Computed values

anti-Ruddlesden-Popper Ba4Sb2O in I4/mmm / RPBE / mean electron effective mass 0.24 m_e
Li2TaNbO6 in R3, -0.5% equibiaxial strain in (0001) / DFT (PBEsol) (remark: doubtful) / mean electron effective mass 3.46 m_e
monoclinic HfO2, +3% equibiaxial strain in (100), other strain components zero / DFT (PBE) (remark: doubtful) / mean electron effective mass 1.36 m_e
MgGeN2 in R-3m / DFT-LDA / mean electron effective mass 0.39 m_e
Mg4CdZnAs4 in Pm, -0.5% equibiaxial strain in (100) / DFT (PBE) (remark: doubtful: the k-points may have missed a band edge, or a crossing of bands) / mean electron effective mass 0.20 m_e
GeSi2 in Cm, uniaxial [010] strain of +1.6% / DFT (PBEsol) (remark: doubtful: the gap is so narrow that the bands may be inverted) / mean electron effective mass 0.24 m_e
BiAlO3 in R3m / DFT (PBEsol) / mean electron effective mass 0.30 m_e
InGa3Al2P2As4 in P1 / DFT (PBE) / mean electron effective mass 0.08 m_e
ilmenite-type ZnTiO3 / mBJ (remark: doubtful) / mean electron effective mass 3.28 m_e
MgO in Fm-3m, +2.4% equibiaxial strain in (001) / GLLB-SC / mean electron effective mass 0.40 m_e
Cs2Ge2Br3I3 in Cm / LAK / mean electron effective mass 0.09 m_e
AlNbO4 in P-4m2, at 20 GPa / DFT (PBEsol) (remark: doubtful) / mean electron effective mass 0.71 m_e
Ba3CdTa2O9 in P-3m1, +1.5% equibiaxial strain in (0001), other strain components zero / DFT (PBE) / mean electron effective mass 0.98 m_e
cubic LaAlO3, +0.5% equibiaxial strain in (001) / DFT (PBEsol) / mean electron effective mass 0.52 m_e
Li2CoCl4 in Cmmm, -4.5% biaxial strain in the (001) plane, other dimensions held / DFT (PBE) (remark: doubtful) / mean electron effective mass 5.85 m_e
Ge4SSe3 in Pm / DFT-LDA / mean electron effective mass 0.18 m_e